{"formula": "Sr2MgBr6", "sg": "C2/m", "xc": "r²SCAN+D3(BJ)", "cell volume per atom [A^3/atom]": 29.4}